Computed values

HexSH adsorbed on amorphous HfO2 with 6.7 OH per nm², intact molecule, surface coverage 0.84 nm^-2 / r²SCAN+rVV10 (remark: one small patch, and a learned potential made the glass) / shortest bond from adsorbate S to surface Hf 2.95 Å / largest change in S-C bond length on adsorption 0.013 Å